Simulation summary

With RPBE on rescaled r²SCAN geometries, we obtain for the N-O pair (interstitial N and interstitial O) in Cu (Fm-3m) (108-site supercell, 3.71 Å apart, sharing 1 host neighbour, N beside 6 Cu, O beside 6 Cu) (remark: not checked against measurements) an E_bind (> 0 attractive, < 0 repulsive) of 0.078 eV.